DFT results

With ωB97X-V, we obtain for the entrance-channel complex of the gas-phase ReCl₅ + Si₂H₆ → Re(SiH₃)Cl₄ + SiH₃Cl silylation (total spin 1) a Re–H bond length (additional bond between the reactants) of 1.96 Å, a Mayer bond index of the additional Re–H bond joining the two reactants of 0.29, a sum of Hirshfeld charges on the atoms of the first reactant of -0.11 e and a spin density summed over the first reactant's atoms of 2.00.